Computed values

compound & space group & method & bulk modulus [GPa] \\
\hline
BaSr5O2S4 & Cm & SevenNet-0 (machine-learned potential) & 54 \\
monoclinic Bi2In4Sr & #12 & r2SCAN meta-GGA & 31 \\
In3Al5P6As2 & R3m & PET-MAD-S 1.6 (machine-learned potential) & 71 \\
cubic ZrSeTe & #216 & DFT (PBEsol) & 34 \\
hexagonal CaBaOTe & #186 & BEEF-vdW & 34 \\
orthorhombic Zn4HgCdS2Te4 & #21 & Stillinger-Weber (force field) & 64 \\
rhombohedral Ga7As4Sb3 & #160 & PET-OMat-S+D3(BJ) (machine-learned potential) & 57 \\
TiMo3S6Te2 & P3m1 & rVV10 & 52 \\
Ba2NaO3 & Immm & MACE-MPA-0 (machine-learned potential) & 49 \\
cubic Sr4As & #221 & HSE06 hybrid DFT & 21 \\
rhombohedral Al7N2P5 & #160 & DFT (PBEsol) & 100 \\
tetragonal Pt2MoW & #123 & DFT (PBEsol) & 313 \\
SrNiAuCd & R3m & HSE06 hybrid DFT & 48 \\
half-Heusler SnIrNb & - & DFT (PBEsol) & 190 \\
trigonal PbCaSO6 & #149 & HISS+SOC & 120 \\
tetragonal ZnAg2SiTe4 & #121 & MACE-MPA-0 (machine-learned potential) & 39 \\
In3Ga2P2Bi3 & C2 & DFT (PBEsol) & 49 \\
triclinic Al2ZnSe3Te & #1 & DFT (PBEsol) & 40 \\
trigonal PtNiAs2 & #164 & HSE06 hybrid DFT & 155 \\
tetragonal RuRhTa2 & #123 & PET-OMat-S (machine-learned potential) & 235 \\
tetragonal HfScO & #129 & HSE06 hybrid DFT & 139 \\
monoclinic In2Rb3I5 & #12 & PET-MAD-S 1.6 (machine-learned potential) & 11 \\
Mg2HgZn3O6 & P3m1 & SevenNet-l3i5 (machine-learned potential) & 111 \\
trigonal Al3CuTi4 & #156 & SevenNet-l3i5 (machine-learned potential) & 101 \\